First-principles data

ScHf3C4 [I4/m] was studied in DFT-r2SCAN, where its ΔHf equals -0.92 eV atom⁻¹.
Within r²SCAN+rVV10, orthorhombic ordered Mg0.75Zn0.25Se [Pmn21, no. 31] is found to have a ΔHf of -1.29 eV atom⁻¹.
Within DFT-r2SCAN, orthorhombic Co2 Li1 Ni1 [Immm, no. 71] is found to have a ΔHf of 0.08 eV atom⁻¹.
tetragonal Ba16 O48 Sr7 Te1 U8 [I4/mmm, no. 139] was studied in DFT-HSE06, where its ΔHf equals -3.06 eV atom⁻¹.
monoclinic Al1 Au1 [C2/m, no. 12] was studied in DFT-r2SCAN, where its ΔHf equals -0.35 eV atom⁻¹. Experiment gives Al1 Au1 (β) a formation enthalpy of -77.4 kJ/mol.
Within DFT-r2SCAN, tetragonal As3 Na2 Rh4 Si1 [P-4m2, no. 115] (without spin polarization) is found to have a ΔHf of -0.55 eV atom⁻¹.
Within r²SCAN+rVV10, orthorhombic Ca1 Mg2 Te3 [Pnnm, no. 58] is found to have a ΔHf of -1.26 eV atom⁻¹.
rhombohedral N1 Sc2 Se1 [R-3m, no. 166] was studied in DFT-r2SCAN, where its ΔHf equals -1.91 eV atom⁻¹.
Within DFT-r2SCAN, cubic Ti1 V1 W2 [Fm-3m, no. 225] is found to have a ΔHf of -0.01 eV atom⁻¹.
Within HSE06+D3, (C3AsN3F8)3(C3AsN3IF7) [P1] is found to have a ΔHf of -1.24 eV atom⁻¹.
Ba3(O2)7 [C2/m] was studied in r²SCAN+rVV10, where its ΔHf equals -1.14 eV atom⁻¹.
Within r²SCAN+rVV10, triclinic O11 P2 Si3 [P1, no. 1] is found to have a ΔHf of -2.73 eV atom⁻¹.